HSEsol run on γ′-trinickel aluminide, point defect Sb_Al, 1 out of 8 finished: density of states within about 0.4 eV of the Fermi level = 0.232 states/eV per atom, spin polarisation near the Fermi level = 8.18 %, largest spin moment on one atom = 0.568 μB
TM run on Ti3W5 [C2/m], neutral W-on-Ti antisite (next to 8 Ti and 6 W), 24-atom cell finished: density of states within about 0.4 eV of the Fermi level = 0.915 states/eV per atom
DFT-HSE06 run on triclinic Ga₃Ag₈Ba₃ [P1̄, No. 2], point defect v_Ba (q = 0) (18-fold site), 28-site supercell finished: density of states within about 0.4 eV of the Fermi level = 0.379 states/eV per atom
DFT-r2SCAN run on triclinic Sn₂Si₅C₆Ge [P1, No. 1], point defect Si_Sn (q = 0) (next to 2 C), 28-site supercell finished: density of states within about 0.4 eV of the Fermi level = 0.097 states/eV per atom
DFT-r2SCAN run on trigonal TiTa₂C₃ [P3̄m1, No. 164], point defect v_Ta (q = 0) (site 2 of 2), 48-site supercell finished: density of states within about 0.4 eV of the Fermi level = 0.249 states/eV per atom
HISS run on trigonal Sn₅Cu₂AgAu₄ [P3m1, No. 156], point defect v_Au (q = 0) (site 4 of 4), 36-site supercell finished: density of states within about 0.4 eV of the Fermi level = 0.308 states/eV per atom
DFT-PBEsol run on tetragonal Pd₁₂Sc₃Mg [P4/mmm, No. 123], point defect v_Pd (q = 0) (site 3 of 5), 32-site supercell finished: density of states within about 0.4 eV of the Fermi level = 0.737 states/eV per atom
DFT-HSE06 run on rhombohedral Sc₂SbTe [R3̄m, No. 166] finished: density of states within about 0.4 eV of the Fermi level = 0.417 states/eV per atom